Computed values

reaction Al(N(CH3)2)3Cl* → Al(N(CH3)2)3* + Cl* on Al/Cu-terminated θ-CuAl2(101) by harmonic transition-state theory on RPBE//rev-vdW-DF2 → log10 of the reverse rate constant in s⁻¹ at 300 °C, per site at unit coverages 3.9
HI* → H* + I* on Br-precovered Mo(110) (6.2 Br/nm²), cell cross-section 1.12 nm^2 by harmonic transition-state theory on RPBE//rev-vdW-DF2 (remark: the saddle is mainly another motion than the bond's breaking) → log10 of the reverse rate constant in s⁻¹ at 300 °C, per site at unit coverages -5.2
reaction Rh(CH2CHCCH2)(Cp)* → Rh(Cp)* + CH2CHCCH2* on Rh(211) by harmonic transition-state theory on optB88-vdW//rev-vdW-DF2 (remark: the same calculation in rev-vdW-DF2 missed its lab check on barriers; an adsorbate's ring lies on the surface, and has nearly left its metal) → log10 of the reverse rate constant in s⁻¹ at 300 °C, per site at unit coverages 11.0
the reaction H2* → 2 H* on Ru(0001) precovered with 2.9 CH2CHCH2 per nm², 1.02 nm² cell by harmonic transition-state theory on r2SCAN+rVV10//rev-vdW-DF2 (remark: the same calculation in rev-vdW-DF2 missed its lab check on clean surfaces' barriers) → log10 of the reverse rate constant in s⁻¹ at 300 °C, per site at unit coverages 5.9, log10 of the reactive sticking probability at 300 °C, assuming no blocking by the layer 0.0
reaction Ir(CH2CHCHCH2)(Cp)* + O* → Ir(cyclo[CCHCHCHCH])(CH2CHCHCH2)* + OH* on Ir(211) by harmonic transition-state theory on r2SCAN+rVV10//rev-vdW-DF2 (remark: the same calculation in rev-vdW-DF2 missed its lab check on barriers; an adsorbate's ring lies on the surface, and has nearly left its metal; the barrier may be far too high, as the path may not begin at the reactant's lowest pose) → log10 of the reverse rate constant in s⁻¹ at 300 °C, per site at unit coverages -14.8